First-principles data

Rh (No. 225), C adatom on the (111) surface, unreconstructed, with the B step (close-packed, with a triangular microfacet), on the vicinal (332) surface with terraces 12.3 Å wide, one C per 8.0 Å of step, with C in the terrace's middle, in an fcc hollow, bonded to 3 Rh of the terrace by GGA-PBEsol (remark: not checked against measurements; on a coarse k-mesh; may be a saddle) -> energy relative to the most stable mid-terrace site 0.27 eV